bare AlN(10-10), surface N atom (bonded to 3 Al, and to Si of the adsorbate; 0.2 Å above the adsorbate-free surface's top heavy atom) beside reacted SiCl4 (split into Cl3Si (on Al and N) and Cl (on Al)), coverage 1.08 per nm² by HSE06 ΔSCF on r2SCAN+rVV10 geometries (remark: its lab check passed, but had no case like this; other products may be lower) => N 1s core-electron binding energy (CEBE) from the adsorbate-free substrate's vacuum level on a scale anchored to one measured line 402.67 eV, nitrogen 1s core-electron binding energy shift (ΔCEBE) from the same level in the substrate 1.55 eV
pristine α-Al2O3(0001), N atom (in H8NSi3; bonded to 3 Si, and to Al of the surface) of reacted trisilylamine (split into H8NSi3 (on Al and O) and H (on Al)), at a coverage of 0.73/nm² by r2SCAN ΔSCF on r2SCAN+rVV10 geometries (remark: its lab check passed, but had no case like this; other products may be lower) => N 1s core-electron binding energy (CEBE) from the adsorbate-free substrate's vacuum level on a scale anchored to one measured line 402.63 eV
hydroxylated (-111) surface of monoclinic HfO2 with 2.3 terminal and 2.3 bridging OH groups per nm², N atom (in C7H12HfNO; bonded to 2 C and Hf, and to Hf of the surface) of the adsorbed product of the step O-Hf(C5H5)(NMe2)2* + H2O → O-Hf(C5H5)(NMe2)(OH)* + HNMe2 (earlier: HfCp(NMe2)3 binds at O-H and loses NMe2 as HNMe2), at a coverage of 0.76/nm² by HSE06 ΔSCF on r2SCAN+rVV10 geometries (remark: its lab check passed, but had no case like this; the product may have lower forms) => N 1s core-electron binding energy (CEBE) from the adsorbate-free substrate's vacuum level on a scale anchored to one measured line 403.20 eV
β-Si3N4(0001) with 6.0 NH2 and 6.0 NH per nm², surface N atom (bonded to 2 Si, and to Al of the adsorbate; 1.4 Å below the adsorbate-free surface's top heavy atom) beside the adsorbed product of the step N-H* + AlMe2(OiPr) → N-AlMe(OiPr)* + CH4, coverage 0.67 per nm² by r2SCAN ΔSCF on r2SCAN+rVV10 geometries (remark: its lab check passed, but had no case like this; the product may have lower forms) => N 1s core-electron binding energy (CEBE) from the adsorbate-free substrate's vacuum level on a scale anchored to one measured line 399.92 eV, nitrogen 1s core-electron binding energy shift (ΔCEBE) from the same level in the substrate -0.50 eV, initial-state contribution to the N 1s core-level shift relative to the substrate peak -0.55 eV, final-state relaxation term in BE(N 1s) − BE(substrate N 1s) 0.05 eV
clean Ru(0001), N atom (bonded to 2 C and Si, and to Ru of the surface) of intact adsorbed SiMe3(NMe2), at a coverage of 0.99/nm² by r2SCAN ΔSCF on r2SCAN+rVV10 geometries (remark: its lab check passed, but had no case like this) => N 1s binding energy (referenced to the Fermi level, calibrated to one measured line) 399.37 eV
α-cristobalite SiO2(101) slab with single (Q3) silanols at a coverage of 4.9 nm⁻², N atom (in C4H13MoN2; bonded to 2 C and Mo; N-C 1.45 to 1.46 Å, N-Mo 1.89 Å) of the adsorbed product of the step O-Mo(NMe2)3* → O-MoH(NMe2)2* + MeN=CH2 (earlier: Mo(NMe2)4 binds at O-H and loses NMe2 as HNMe2), at a coverage of 0.61/nm² by PBEsol ΔSCF on r2SCAN+rVV10 geometries (remark: its lab check passed, but had no case like this; not fully relaxed in its magnetic state; the product may have lower forms) => N 1s core-electron binding energy (CEBE) from the adsorbate-free substrate's vacuum level on a scale anchored to one measured line 404.74 eV
gaseous aniline, N atom (bonded to 2 H and C), isolated molecule by HSE06 ΔSCF on r2SCAN+rVV10 geometries => N 1s binding energy (referenced to the vacuum level, calibrated to one measured line) 405.28 eV, N 1s core-level shift with respect to N bound to 3 H atoms in gaseous NH3 -0.24 eV
monoclinic ZrO2(-111) hydroxylated to 4.5 bridged OH groups/nm², N atom (in C6H17N2OZr; bonded to 2 C and Zr) of the adsorbed product of the step O-Zr(NEtMe)3* + H2O → O-Zr(NEtMe)2(OH)* + HNEtMe (earlier: Zr(NEtMe)4 binds at O-H and loses NEtMe as HNEtMe), at a coverage of 0.75/nm² by PBEsol ΔSCF on r2SCAN+rVV10 geometries (remark: its lab check passed, but had no case like this; the product may have lower forms) => N 1s core-electron binding energy (CEBE) from the adsorbate-free substrate's vacuum level on a scale anchored to one measured line 402.54 eV
bare TiN(100), surface N atom (bonded to 5 Ti, and to Ta of the adsorbate; 0.2 Å above the adsorbate-free surface's top heavy atom) beside intact adsorbed Ta(NMe2)5, coverage 0.86 per nm² by PBEsol ΔSCF on r2SCAN+rVV10 geometries (remark: its lab check passed, but had no case like this) => N 1s binding energy (referenced to the Fermi level, calibrated to one measured line) 397.79 eV, nitrogen 1s core-electron binding energy shift (ΔCEBE) from the same level in the substrate 0.35 eV
clean W(110), N atom (in C6H15NSi; bonded to 2 C and Si, and to W of the surface) of reacted SiH3(NiPr2) (split into C6H16NSi (on W) and H (on W)), at a coverage of 0.88/nm² by r2SCAN ΔSCF on r2SCAN+rVV10 geometries (remark: its lab check passed, but had no case like this; other products may be lower) => N 1s binding energy (referenced to the Fermi level, calibrated to one measured line) 398.54 eV
Mo(110), with half a layer of O in threefold hollows (2×1), N atom (bonded to N and C, and to 2 Mo of the surface) of intact adsorbed benzotriazole, coverage 0.89 per nm² by PBEsol ΔSCF on r2SCAN+rVV10 geometries (remark: its lab check passed, but had no case like this) => N 1s binding energy (referenced to the Fermi level, calibrated to one measured line) 399.86 eV